First-principles data

We ran PET-OMAD-S (machine-learned potential) on Zn3PAs (Cmme, No. 67) (at a pressure of 8 GPa) and found that its cell volume per atom is 17.2 Å³ per atom.
When In2PAs (R-3m) is calculated with PW91, the cell volume per atom is 23.0 Å³ per atom.